Simulation summary

Formula; Symmetry; Method; Result
Cr2FeNi; Pmmm; r2SCAN; "dNN(Cr–Cr) 2.52 Å; dNN(Fe–Ni) 2.52 Å"
Fe5As; C2/m; r2SCAN; magnetic moment 2.25 μB per atom
RuZn2Ga; P21/m; r2SCAN; "400–700 nm absorption cross section per volume of a sphere in water in the small-particle limit 12 μm²/μm³; 700–1350 nm absorption cross section per volume of a sphere in water in the small-particle limit 5.0 μm²/μm³"
NbMnGa2; P4/mmm; r2SCAN; mean atomic volume 15.4 A^3/atom
KTaCl2F4; P42/mcm; r2SCAN; "magnitude of the Ta quadrupole coupling constant 2995 MHz; highest nuclear quadrupole resonance frequency of tantalum 641 MHz; zz component of the Cl electric-field-gradient tensor in its principal axis system 9.24 ×10²¹ V/m²; Cl quadrupolar asymmetry parameter ηQ 0.26; magnitude of the Cl quadrupole coupling constant 18.3 MHz; highest nuclear quadrupole resonance frequency of chlorine 9.23 MHz"
In2Cr3F8; P-1; r²SCAN+U+rVV10; valence-band separation Ev1 − Ev2 within the VBM spin channel 0.51 eV
Na6Sr3P4S16; R3m; r2SCAN; "electron occupation of the 3p subshell per phosphorus atom 2.8; electron occupation of the 3p subshell per sulfur atom 4.9; band center ε_3p − E_VBM of occupied S states -2.01 eV"
Y3AgAu2In3; P-62m; r2SCAN; "average atomic basin volume of yttrium from Bader analysis 16.2 Å³; average atomic basin volume of silver from Bader analysis 23.0 Å³; average atomic basin volume of gold from Bader analysis 30.3 Å³; average atomic basin volume of indium from Bader analysis 24.5 Å³"
CaY2Pd9; P4/mmm; r2SCAN; mean atomic volume 17.2 A^3/atom
K2CdP2O7; C2/c; HSE06; "computed minimum direct band gap 5.91 eV; computed E_gap with SO coupling 5.91 eV"
Ni3Cu; Pmmn; r2SCAN; "3d-projected local density of states at the Fermi level per eV per nickel atom 0.96; 3d-projected local density of states at the Fermi level per eV per copper atom 0.22"
BaB2Se4; Cc; r²SCAN+rVV10; "shear modulus 17.2 GPa; modulus of elasticity in tension 43.6 GPa; Poisson's coefficient ν 0.27; calculated density 4.67 g/cc; incompressibility K 28.3 GPa; elastic anisotropy (universal index) 1.5"
Y2V2Co15; R-3m; r2SCAN; "plasma energy ħω_p 2.18 eV; rms Fermi velocity ⟨v_F²⟩^(1/2) 1.87 ×10⁵ m/s; ρλ 24.2 ×10⁻¹⁶ Ω m²; current spin polarisation P 42 %"
CsBaSbF6; P3; r2SCAN; "electron occupation of the 5p subshell per antimony atom 1.1; band center ε_5p − E_VBM of occupied Sb states -4.10 eV; electron occupation of the 2p subshell per fluorine atom 5.7; band center ε_2p − E_VBM of occupied F states -3.01 eV"
Li2WSi2O7; P-1; r²SCAN+U shifted to the HSE06 gap; "refractive index in the long-wavelength limit 1.80; ion-clamped dielectric constant 3.25; refractive index at 589 nm 1.83; Δn(λ → ∞) 0.070; Δn at 589 nm 0.079; optical absorption edge at 1 μm⁻¹ (direct transitions only) 3.54 eV"
Pd2PtB; Pmmn; r2SCAN; "hyperbolic bandwidth 0.00 eV; average interband ε₂ between 800 and 2500 nm 33"
C3H5NO2SZn; P212121; r²SCAN+rVV10 shifted to the HSE06 gap; "optical absorption edge at 1 μm⁻¹ (direct transitions only) 5.69 eV; computed absorption onset relative to the band gap 0.06 eV; optical absorption edge at 10 μm⁻¹ (direct transitions only) 5.91 eV; direct absorption coefficient at 589 nm 0.00 per μm; limiting efficiency of a 0.5-micrometre-thick solar cell based on the direct absorption spectrum 0.0 %"
Ti5Au6Zn; Immm; r2SCAN; N(EF) with SOC 0.69 per eV per atom
Mg5Pt4Cu; P4/mmm; r2SCAN; "real relative permittivity (n² − k²) at 633 nm -14; imaginary part of the dielectric constant at a wavelength of 633 nm 16"
C8H11ClCuN2O3S; P-1; r²SCAN+rVV10; "electron occupation of the 2p subshell per nitrogen atom 3.7; band center ε_2p − E_VBM of occupied N states -5.56 eV; electron occupation of the 1s subshell per hydrogen atom 0.7; band center ε_1s − E_VBM of occupied H states -6.01 eV; electron occupation of the 3d subshell per copper atom 9.3; band center ε_3d − E_VBM of occupied Cu states -2.09 eV"
FrAcPo2; R-3m; HSE06; computed energy band gap 2.22 eV
Pd7Bi; Fm-3m; r2SCAN; "400–700 nm absorption cross section per volume of a sphere in water in the small-particle limit 14 μm²/μm³; 700–1350 nm absorption cross section per volume of a sphere in water in the small-particle limit 3.5 μm²/μm³"
Zr6Bi2Te; Amm2; r2SCAN; "plasma energy ħω_p 2.26 eV; rms Fermi velocity ⟨v_F²⟩^(1/2) 2.51 ×10⁵ m/s; ρλ 26.3 ×10⁻¹⁶ Ω m²; minimum plasma frequency 2.18 eV; max. plasma freq. 2.39 eV; resistivity × MFP along the best axis 24.9 ×10⁻¹⁶ Ω m²"
La2Ir3PdSb4; P-4m2; r2SCAN; N(EF) 0.60 per eV per atom
Rb3U2PuS6; C2/m; r²SCAN+rVV10; "magnetic moment at the U site 2.50 μ_B; magnetic moment at the Pu site 4.89 μ_B"
VNiPt; Imm2; r2SCAN; "3d-projected local density of states at the Fermi level per eV per vanadium atom 1.19; 3d-projected local density of states at the Fermi level per eV per nickel atom 0.67; 5d-projected local density of states at the Fermi level per eV per platinum atom 0.27"
MoO(PO4); P4/n; r²SCAN+U+rVV10; magnetic moment at the Mo site 0.43 μ_B
La4PdGe; Pmmn; r2SCAN; "5d-projected local density of states at the Fermi level per eV per lanthanum atom 1.00; 4f-projected local density of states at the Fermi level per eV per lanthanum atom 0.13; 4d-projected local density of states at the Fermi level per eV per palladium atom 0.15; 4s-projected local density of states at the Fermi level per eV per germanium atom 0.035; 4p-projected local density of states at the Fermi level per eV per germanium atom 0.23"
Fe4CoGa2; R-3m; r2SCAN; "magnetic moment at the Co site 1.51 μ_B; magnetic moment at the Ga site -0.09 μ_B"
PdAuZn4; C2/m; r2SCAN; "elastic constant C44 59.0 GPa; elastic constant C55 39.8 GPa; elastic constant C66 66.1 GPa; elastic constant C15 -7.6 GPa; elastic constant C25 -0.4 GPa; elastic constant C35 18.6 GPa"
La3GaP; C2/m; r²SCAN+rVV10; "electron occupation of the 5d subshell per lanthanum atom 2.1; normalized first moment of the occupied La 5d projected density of states about EF -1.56 eV; electron occupation of the 4f subshell per lanthanum atom 0.1; normalized first moment of the occupied La 4f projected density of states about EF -1.37 eV; electron occupation of the 4s subshell per gallium atom 1.2; normalized first moment of the occupied Ga 4s projected density of states about EF -5.68 eV"
BiCu3Se3; R-3; r2SCAN; "dNN(Cu–Se) 2.43 Å; dNN(Bi–Se) 2.91 Å"